{"compound": "Y2Sc6O", "space_group": "#225", "system": "Hf dopant on an Y site (HfY), 1 in 8", "method": "PBEsol", "D(E) averaged from about 0.4 eV below to about 0.4 eV above EF [states/eV per atom]": 1.385}
{"compound": "Ga2Al6N5P3", "space_group": "#8", "system": "Sn dopant on a P site (SnP) (site 1 of 3), 1 in 9", "method": "LDA", "D(E) averaged from about 0.4 eV below to about 0.4 eV above EF [states/eV per atom]": 0.135}
{"compound": "Ag9In2Bi", "space_group": "P4/mmm", "system": "neutral C interstitial, 24-atom cell", "method": "r2SCAN+D4", "D(E) averaged from about 0.4 eV below to about 0.4 eV above EF [states/eV per atom]": 0.266}
{"compound": "MgNi2Cu3", "space_group": "C2/m", "method": "rev-vdW-DF2", "D(E) averaged from about 0.4 eV below to about 0.4 eV above EF [states/eV per atom]": 0.623}
{"compound": "Ag4Zn3", "space_group": "#65", "system": "neutral Ag vacancy (VAg) (15-fold site), 28-atom cell", "method": "PBEsol", "D(E) averaged from about 0.4 eV below to about 0.4 eV above EF [states/eV per atom]": 0.319}
{"compound": "MgY2Sc", "space_group": "#99", "system": "neutral Y vacancy (VY) (next to 4 Sc and 8 Y), 32-atom cell", "method": "PBEsol", "D(E) averaged from about 0.4 eV below to about 0.4 eV above EF [states/eV per atom]": 1.415}
{"compound": "Mg6AuBi2", "space_group": "#189", "method": "SCAN", "D(E) averaged from about 0.4 eV below to about 0.4 eV above EF [states/eV per atom]": 0.253}
{"compound": "Ni3Cu3Al2", "space_group": "#160", "system": "Ag dopant on a Cu site (AgCu) (next to 4 Al, 1 Cu and 3 Ni), 1 in 12", "method": "r2SCAN", "D(E) averaged from about 0.4 eV below to about 0.4 eV above EF [states/eV per atom]": 0.523}
{"compound": "CdPbAsSb", "space_group": "#9", "method": "PBEsol", "D(E) averaged from about 0.4 eV below to about 0.4 eV above EF [states/eV per atom]": 0.174}
{"compound": "ZrTaMo2S8", "space_group": "#25", "system": "W dopant on a Mo site (WMo) (site 1 of 2), 1 in 4", "method": "r2SCAN+D3(BJ)", "D(E) averaged from about 0.4 eV below to about 0.4 eV above EF [states/eV per atom]": 0.459}
{"compound": "Zr3PdNiCuAl3", "space_group": "#174", "system": "neutral Pd-on-Al antisite (PdAl), 27-atom cell", "method": "HISS", "D(E) averaged from about 0.4 eV below to about 0.4 eV above EF [states/eV per atom]": 0.504}
{"compound": "monoclinic BaIrO3", "space_group": "C2/m", "method": "r2SCAN+rVV10", "D(E) averaged from about 0.4 eV below to about 0.4 eV above EF [states/eV per atom]": 0.349, "spin polarization around the Fermi energy [%]": -37.73, "largest single-site spin moment (m_max) [μB]": 0.594}
{"compound": "Y2Ir4Ge3Si", "space_group": "#115", "method": "mTASK", "D(E) averaged from about 0.4 eV below to about 0.4 eV above EF [states/eV per atom]": 0.395}
{"compound": "Y4PSe2S", "space_group": "P2/m", "system": "Cl substituting for S, 1 in 4", "method": "LDA", "D(E) averaged from about 0.4 eV below to about 0.4 eV above EF [states/eV per atom]": 0.398}
{"compound": "CaFeB", "space_group": "#129", "system": "neutral Ca vacancy (VCa), 24-atom cell", "method": "r2SCAN", "D(E) averaged from about 0.4 eV below to about 0.4 eV above EF [states/eV per atom]": 0.516, "spin polarization around the Fermi energy [%]": -40.81, "cell spin magnetic moment [μB]": 9.881, "largest single-site spin moment (m_max) [μB]": 1.459}
{"compound": "La3PdAl3Si2", "space_group": "P31m", "system": "neutral N interstitial, 27-atom cell", "method": "r2SCAN", "D(E) averaged from about 0.4 eV below to about 0.4 eV above EF [states/eV per atom]": 0.418}
{"compound": "TaIr", "space_group": "#51", "system": "vanadium dopant on an Ir site (site 2 of 2), 16.7% V", "method": "r2SCAN+SOC", "D(E) averaged from about 0.4 eV below to about 0.4 eV above EF [states/eV per atom]": 0.686}
{"compound": "SrRhAuGa2", "space_group": "Cmme", "system": "Pd substituting for Rh, 1 in 6", "method": "r2SCAN", "D(E) averaged from about 0.4 eV below to about 0.4 eV above EF [states/eV per atom]": 0.390}
{"compound": "Sr3AuIn3Ge2", "space_group": "P31m", "system": "neutral Ge vacancy, 27-atom cell", "method": "LDA", "D(E) averaged from about 0.4 eV below to about 0.4 eV above EF [states/eV per atom]": 0.303}
{"compound": "Hf3Si", "space_group": "Pm-3n", "method": "WC", "D(E) averaged from about 0.4 eV below to about 0.4 eV above EF [states/eV per atom]": 1.083}
{"compound": "Ti2RuPt5", "space_group": "#55", "system": "neutral Pt-on-Ru antisite (PtRu), 32-atom cell", "method": "HSEsol", "D(E) averaged from about 0.4 eV below to about 0.4 eV above EF [states/eV per atom]": 0.375}
{"compound": "tetragonal molybdenum digermanide", "system": "Mn dopant on a Mo site (MnMo), 1 in 9", "method": "PBEsol", "D(E) averaged from about 0.4 eV below to about 0.4 eV above EF [states/eV per atom]": 0.295, "spin polarization around the Fermi energy [%]": 4.21, "cell spin magnetic moment [μB]": 0.245, "largest single-site spin moment (m_max) [μB]": 0.321}
{"compound": "SrAu3Zn2", "space_group": "#191", "method": "r2SCAN", "D(E) averaged from about 0.4 eV below to about 0.4 eV above EF [states/eV per atom]": 0.367}
{"compound": "Hf2CrSi2", "space_group": "#127", "system": "Cu dopant on a Cr site (CuCr), 1 in 6", "method": "r2SCAN+rVV10", "D(E) averaged from about 0.4 eV below to about 0.4 eV above EF [states/eV per atom]": 0.439}
{"compound": "Ta3W2Mo3", "space_group": "#166", "system": "neutral W-on-Mo antisite (WMo), 32-atom cell", "method": "r2SCAN", "D(E) averaged from about 0.4 eV below to about 0.4 eV above EF [states/eV per atom]": 0.542}
{"compound": "MgIrRhAl", "space_group": "#216", "system": "neutral Al-on-Rh antisite (AlRh), 32-atom cell", "method": "mBEEF", "D(E) averaged from about 0.4 eV below to about 0.4 eV above EF [states/eV per atom]": 0.223}
{"compound": "SnNb2MoS8", "space_group": "#156", "method": "HSE06", "D(E) averaged from about 0.4 eV below to about 0.4 eV above EF [states/eV per atom]": 0.148, "spin polarization around the Fermi energy [%]": -64.39, "largest single-site spin moment (m_max) [μB]": 0.596}
{"compound": "In4Al4S7I", "space_group": "#1", "system": "close pair", "method": "LDA", "D(E) averaged from about 0.4 eV below to about 0.4 eV above EF [states/eV per atom]": 0.062}
{"compound": "Cu2AlTeSe2", "space_group": "Cm", "method": "LDA", "D(E) averaged from about 0.4 eV below to about 0.4 eV above EF [states/eV per atom]": 0.535}
{"compound": "AlB2-type tantalum diboride", "system": "Y dopant on a Ta site (YTa), 6.25% Y", "method": "HISS", "D(E) averaged from about 0.4 eV below to about 0.4 eV above EF [states/eV per atom]": 0.256}
{"compound": "HfCo8", "space_group": "#139", "system": "Ni dopant on a Co site (NiCo) (next to 10 Co and 2 Hf), 1 in 24", "method": "r2SCAN", "D(E) averaged from about 0.4 eV below to about 0.4 eV above EF [states/eV per atom]": 0.809, "spin polarization around the Fermi energy [%]": -68.53, "cell spin magnetic moment [μB]": 36.36, "largest single-site spin moment (m_max) [μB]": 1.802}
{"compound": "HfTaNbC3", "space_group": "#99", "system": "neutral C vacancy (VC) (next to 1 Hf, 4 Nb and 1 Ta), 48-atom cell", "method": "r2SCAN+SOC", "D(E) averaged from about 0.4 eV below to about 0.4 eV above EF [states/eV per atom]": 0.285}